Computed values

| compound | symmetry | case | method | result |
|---|---|---|---|---|
| ordered Sn$_{0.5}$Ge$_{0.5}$O | P4/nmm, No. 129 | +1.6% biaxial strain in the (001) plane, other dimensions held | r²SCAN+rVV10 | calculated smallest direct gap 2.170 eV |
| SrV6O16 | Amm2 | - | PBE+U | volume 11.7 Å³ per atom |
| NOTa | C2/m, No. 12 | -1.5% uniaxial strain along [010] | PBEsol | mean electron mass 0.75 electron masses |
| AgCo$_{2}$Cu | P2/m, No. 10 | +1.5% biaxial strain in the (001) plane | EAM (force field) | volume 13.3 Å³ per atom |
| BN$_{2}$Sc | P3m1, No. 156 | - | GW (G0W0 from PBE) | calculated smallest direct gap 3.007 eV |
| AuGe$_{2}$Ru | Pmn2$_{1}$, No. 31 | - | PBE | calculated band gap 0.00 eV |
| Eu2Mn3O5 | Immm | - | PBE+U | net moment 0.00 μB per atom |
| KOSV | Pmm2, No. 25 | on the lattice of KVOSe | PBEsol | mean distance to the nearest neighbour 2.205 Å; mean distance from the S site to its 2 nearest neighbours 2.369 Å |